Simulation summary

Within transition-state theory on HSE06-D3(BJ)//r2SCAN+rVV10, the reaction O-H* + MoO2Cl2 → O-MoO2Cl* + HCl at a full inhibitor layer of pinacolborane (bound by HBpin + H* → BC6H12O2* + H2; 2.7 per nm²) on amorphous Al2O3 surface with an OH density of 7.2 nm⁻² (in-plane cell area 1.11 nm², pressure of the gas 10 Pa) (remark: not checked against measurements; from a constrained structure, not a true saddle; one patch of a glass that a learned potential made; the slab has a lower form; with estimated vibrations) is found to have a base-10 logarithm of the unimolecular rate constant from the adsorbed state in s⁻¹ at 400 °C of 4.1.
Within transition-state theory on optB88-vdW//r2SCAN+rVV10, the reaction MoCl5 → MoCl4* + Cl* at a full inhibitor layer of butanethiol (bound by BuSH + F* → C4H9S* + HF; 4.2 per nm²), less one molecule per cell, on fluorine-functionalized amorphous HfO2 at a coverage of 6.7 F/nm² (in-plane cell area 1.19 nm², pressure of the gas 10 Pa) (remark: not checked against measurements; one patch of a glass that a learned potential made; the slab has a lower form; with estimated vibrations) is found to have a base-10 logarithm of the unimolecular rate constant from the adsorbed state in s⁻¹ at 400 °C of 3.5.
Within transition-state theory on optB88-vdW//r2SCAN+rVV10, the reaction Ru(EtCp)2 → C14H17Ru* + H* (by C-H scission; Ru(EtCp)2 = bis(ethylcyclopentadienyl)ruthenium) at a full inhibitor layer of octylphosphonic acid (bound by OctPO3H2 → PC8H18O3* + ½ H2; 5.7 per nm²) on bare Ru(0001) (1.57 nm² cell, gas at 10 Pa) (remark: not checked against measurements; a structure isn't fully relaxed; a surface atom is drawn up, over an unknown barrier; from a constrained structure, not a true saddle; with estimated vibrations) is found to have a base-10 logarithm of the unimolecular rate constant from the adsorbed state in s⁻¹ at 250 °C of -102.7.
The reaction [C6H6N]* + HfCpCl3 → Cl* + [C6H6N]Hf(C5H5)Cl2* (HfCpCl3 = trichloro(cyclopentadienyl)hafnium) at a full inhibitor layer of aniline (bound by aniline → C6H6N* + ½ H2; 2.7 per nm²) on clean (110) surface of tungsten (in-plane cell area 1.48 nm², pressure of the gas 10 Pa) was studied in transition-state theory on optB88-vdW//r2SCAN+rVV10 (remark: not checked against measurements; an unconfirmed saddle; with estimated vibrations), where its base-10 logarithm of the unimolecular rate constant from the adsorbed state in s⁻¹ at 250 °C equals 7.6.
Within transition-state theory on optB88-vdW//r2SCAN+rVV10, the reaction [C5H7O2]* + Zr(NMe2)4 → NMe2* + [C5H7O2]Zr(NMe2)3* (Zr(NMe2)4 = tetrakis(dimethylamido)zirconium) at a full inhibitor layer of acetylacetone (enol) (bound by Hacac + OH* → C5H7O2* + H2O; 3.0 per nm²) on hydroxylated monoclinic ZrO2(-111), with 4.5 bridging OH per nm² (1.33 nm² cell, gas at 10 Pa) (remark: not checked against measurements; a higher saddle may lie on the way; an unconfirmed saddle; with estimated vibrations) is found to have a base-10 logarithm of the unimolecular rate constant from the adsorbed state in s⁻¹ at 250 °C of -18.1.
The reaction ZrCp(NMe2)3 → C11H22N3Zr* + H* (by C-H scission, with the H going to the surface's N; ZrCp(NMe2)3 = (cyclopentadienyl)tris(dimethylamido)zirconium) on pristine (100) surface of TiN (in-plane cell area 1.16 nm², pressure of the gas 10 Pa) was studied in transition-state theory on optB88-vdW//r2SCAN+rVV10 (remark: r2SCAN+rVV10 missed its lab check on sticking probabilities; crowded by its periodic images; with estimated vibrations), where its base-10 logarithm of the unimolecular rate constant from the adsorbed state in s⁻¹ at 250 °C equals 0.0.
The reaction MoCl5 → MoCl4* + Cl* at a full inhibitor layer of bis(dimethylamino)dimethylsilane (bound by SiMe2(NMe2)2 + H* → SiC4H12N* + C2H7N; 2.0 per nm²) on amorphous MoO3 with 4.1 OH per nm² (a model of molybdenum's native oxide) (1.46 nm² cell, gas at 10 Pa) was studied in transition-state theory on HSE06-D3(BJ)//r2SCAN+rVV10 (remark: not checked against measurements; a structure isn't fully relaxed; an unconfirmed saddle; its electronic state is in doubt; one patch of a glass that a learned potential made; with estimated vibrations), where its base-10 logarithm of the unimolecular rate constant from the adsorbed state in s⁻¹ at 400 °C equals 9.8.
The reaction O-[C3H9Si]* + Si(OH)(OtBu)3 → O-Si(OtBu)3* + [C3H9Si]OH (Si(OH)(OtBu)3 = tris(tert-butoxy)(hydroxy)silane) at a full inhibitor layer of (dimethylamino)trimethylsilane (bound by SiMe3(NMe2) + H* → SiC3H9* + C2H7N; 2.8 per nm²), less one molecule per cell, on amorphous SiO2 surface with an OH density of 4.1 nm⁻² (in-plane cell area 1.45 nm², pressure of the gas 10 Pa) was studied in transition-state theory on optB88-vdW//r2SCAN+rVV10 (remark: not checked against measurements; a higher saddle may lie on the way; one patch of a glass that a learned potential made; the slab has a lower form; with estimated vibrations), where its base-10 logarithm of the unimolecular rate constant from the adsorbed state in s⁻¹ at 250 °C equals -20.5.
Within transition-state theory on optB88-vdW//r2SCAN+rVV10, the reaction N-H* + Ru(EtCp)(NC4H4) → N-Ru(NC4H4)* + EtCpH (Ru(EtCp)(NC4H4) = (ethylcyclopentadienyl)(pyrrolyl)ruthenium) on amorphous Si3N4 surface with 4.3 NH2 nm⁻² and 4.3 NH nm⁻² (in-plane cell area 1.16 nm², pressure of the gas 10 Pa) (remark: r2SCAN+rVV10 missed its lab check on sticking probabilities; its edge-sharing tetrahedra may be unusually reactive; one patch of a glass that a learned potential made; the slab has a lower form) is found to have a base-10 logarithm of the unimolecular rate constant from the adsorbed state in s⁻¹ at 250 °C of -3.6.
Within transition-state theory on HSE06-D3(BJ)//r2SCAN+rVV10, the reaction Ru(acac)2(CO)2 → RuC12H14O6* (in which the surface's Si-Si bond parts; Ru(acac)2(CO)2 = bis(acetylacetonato)dicarbonylruthenium) on Si(100)-(2×1):H with one H per dimer atom (in-plane cell area 2.36 nm², pressure of the gas 10 Pa) (remark: r2SCAN+rVV10 missed its lab check on sticking probabilities; with estimated vibrations) is found to have a base-10 logarithm of the unimolecular rate constant from the adsorbed state in s⁻¹ at 250 °C of -10.2.
The reaction Ge-H* + MoO2Cl2 → Ge-MoO2Cl* + HCl on Si0.5Ge0.5(100)-(2×1), with one H on each dimer atom (1.22 nm² cell, gas at 10 Pa) was studied in transition-state theory on rev-vdW-DF2//r2SCAN+rVV10 (remark: this method missed its lab check on sticking probabilities; one random arrangement of the alloy; with estimated vibrations), where its base-10 logarithm of the unimolecular rate constant from the adsorbed state in s⁻¹ at 250 °C equals 3.2.
The reaction Ru(EtCp)2 → Ru(EtCp)* + EtCp* (Ru(EtCp)2 = bis(ethylcyclopentadienyl)ruthenium) on clean (110) surface of copper (in-plane cell area 1.08 nm², pressure of the gas 10 Pa) was studied in transition-state theory on optB88-vdW//r2SCAN+rVV10 (remark: r2SCAN+rVV10 missed its lab check on sticking probabilities; crowded by its periodic images; the saddle covers only part of the step; with estimated vibrations), where its base-10 logarithm of the unimolecular rate constant from the adsorbed state in s⁻¹ at 250 °C equals 2.2.
The reaction Hf(NMe2)4 → C8H23HfN4* + H* (by C-H scission; Hf(NMe2)4 = tetrakis(dimethylamido)hafnium) at a full inhibitor layer of aniline (bound by aniline → C6H6N* + ½ H2; 3.4 per nm²) on W-terminated WC(0001), bare (in-plane cell area 0.88 nm², pressure of the gas 10 Pa) was studied in transition-state theory on optB88-vdW//r2SCAN+rVV10 (remark: not checked against measurements; crowded by its periodic images; from a constrained structure, not a true saddle; the layer has a lower form; with estimated vibrations), where its base-10 logarithm of the unimolecular rate constant from the adsorbed state in s⁻¹ at 250 °C equals -11.3.
The reaction O-H* + MoO2Cl2 → O-MoOCl2(OH)* on hydroxylated hexagonal La2O3(0001), with 10.0 OH per nm² (1.20 nm² cell, gas at 10 Pa) was studied in transition-state theory on optB88-vdW//r2SCAN+rVV10 (remark: r2SCAN+rVV10 missed its lab check on sticking probabilities; a higher saddle may lie on the way; includes a surface proton's move; other bonds change too; the saddle may be that of another motion; the slab has a lower form; the surface has many forms, and lower ones may exist; with estimated vibrations), where its base-10 logarithm of the unimolecular rate constant from the adsorbed state in s⁻¹ at 250 °C equals 4.7.
Within transition-state theory on rev-vdW-DF2//r2SCAN+rVV10, the reaction Ru(EtCp)(dmpd) → Ru(EtCp)* + dmpd* (Ru(EtCp)(dmpd) = (2,4-dimethylpentadienyl)(ethylcyclopentadienyl)ruthenium) on clean (110) surface of molybdenum (in-plane cell area 1.12 nm², pressure of the gas 10 Pa) (remark: this method missed its lab check on sticking probabilities; a higher saddle may lie on the way; crowded by its periodic images; the adsorbed molecule has a nearly broken bond; with estimated vibrations) is found to have a base-10 logarithm of the unimolecular rate constant from the adsorbed state in s⁻¹ at 250 °C of 5.1.
The reaction [C4H9S]* + Ru(tmm)(CO)3 → [C4H9S]Ru(tmm)(CO)2* + CO (Ru(tmm)(CO)3 = tricarbonyl(trimethylenemethane)ruthenium) at a full inhibitor layer of butanethiol (bound by BuSH + OH* → C4H9S* + H2O; 5.7 per nm²), less one molecule per cell, on w-CoO(0001) with a bridging OH density of 5.7 × 10¹⁴ cm⁻² (Co native oxide model) (in-plane cell area 1.40 nm², pressure of the gas 10 Pa) was studied in transition-state theory on optB88-vdW//r2SCAN+rVV10 (remark: not checked against measurements; from a constrained structure, not a true saddle; this method nearly closes the oxide's gap; with estimated vibrations), where its base-10 logarithm of the unimolecular rate constant from the adsorbed state in s⁻¹ at 250 °C equals -28.4.